Calculated properties

Within r2SCAN meta-GGA, the strontium platinum aluminum silicide SrPtAl2Si [I4mm] is found to have a computed band gap of 0.00 eV.
Within HSE06 hybrid DFT, Ge3In2S6 [R3m] is found to have a computed band gap of 0.00 eV.
Within HSE06 hybrid DFT, LiNbOsSi [F-43m] is found to have a computed band gap of 0.81 eV.
Within DFT-LDA, BaCa2Br6 [P-31m] (-1.2% uniaxial strain along [0001]) is found to have a computed band gap of 4.31 eV.